- Tl₂RuBr₂Cl₄ in C2/m, No. 12: r²SCAN+rVV10 electron effective mass 2.70 m₀
- BaCuTe2Se4 in I-42m: r²SCAN+rVV10 density of states at the Fermi level with spin-orbit coupling 0.43 per eV per atom